Computed values

Q: What does DFT-r2SCAN give for LiCaTaS4 (Pnma)?
A: The net moment is 0.0 μB per atom.

Q: What does r2SCAN+rVV10 give for LiBH4 (Cc)?
A: The net moment is 0.0 μB per atom.

Task: estimate the DFT-HSE06 result for SbCN3 (R-3c).
Answer: net moment 0.0 μB per atom

Task: estimate the r2SCAN+rVV10 result for RbK2Se3 (Amm2).
Answer: net moment 0.0 μB per atom

Q: What does r2SCAN+rVV10 give for KCuSe (P6_3/mmc)?
A: The net moment is 0.0 μB per atom.

Task: estimate the DFT-r2SCAN result for Sc3O3(BO3) (P6_3/m).
Answer: net moment 0.0 μB per atom

Task: estimate the r2SCAN+D4 result for 1T-zirconium disulfide.
Answer: net moment 0.0 μB per atom

Task: estimate the r2SCAN+rVV10 result for Sr2GaSn (Amm2).
Answer: net moment 0.0 μB per atom